Formula & Space group & System & Functional & Result \\
\hline
hexagonal BrI & P63/mmc, No. 194 & - & DFT (LDA) & average DOS within approximately ±0.2 eV of the Fermi level 0.916 states/eV per atom; average vF 1.907 10⁵ m/s \\
MAX-phase GaTa2C & - & under 4 GPa pressure & rSCAN & average DOS within approximately ±0.2 eV of the Fermi level 0.347 states/eV per atom \\
tetragonal RuNiSrGe2 & I-4m2, No. 119 & +1.6% biaxial (100) strain at constant perpendicular cell length & DFT-PBEsol & average DOS within approximately ±0.2 eV of the Fermi level 0.396 states/eV per atom; strain energy Es 5.111 meV atom⁻¹; avg. in-plane stress (+ = tension) 2.888 GPa \\
orthorhombic Zr2C3 & Cmcm, No. 63 & - & DFT-PBEsol & average DOS within approximately ±0.2 eV of the Fermi level 0.227 states/eV per atom \\